Calculated properties

interstitial K in amorphous SrTiO3 (charge +1, Fermi level at mid-gap, mean over cells' lowest sites) was studied in r²SCAN (remark: not checked against measurements; a learned potential made the glass), where its solution energy (against bulk K) equals -1.80 eV and its solution energy (against a free K atom) equals -2.65 eV.

Within r2SCAN+rVV10, one Ar atom in vitreous HfO2 (at one cell's lowest site, centred 2.34 Å from the nearest atom of the undisturbed glass, closest contact Ar to O 2.57 Å) (remark: not checked against measurements; a learned potential made the glass; bonds of the glass change) is found to have a solution energy (from the free gas, negative if bound) of 1.58 eV and a zero-point correction to the solution energy of 0.04 eV.

One NH3 molecule in densified glassy SiO2 (at one cell's lowest site, centred 2.37 Å from the nearest atom of the undisturbed glass, closest contact N to Si 2.05 Å) was studied in r2SCAN+rVV10 (remark: not checked against measurements; the glass is a bond-switching model), where its solution energy (from the free gas, negative if bound) equals -0.62 eV and its zero-point correction to the solution energy equals 0.15 eV.

Within r2SCAN+rVV10 on r2SCAN geometries, interstitial Cu in amorphous Na2Si2O5 (charge +1, Fermi level at mid-gap, mean over cells' lowest sites) (remark: not checked against measurements; a learned potential made the glass) is found to have a solution energy (against bulk Cu) of 0.88 eV and a solution energy (against a free Cu atom) of -3.26 eV.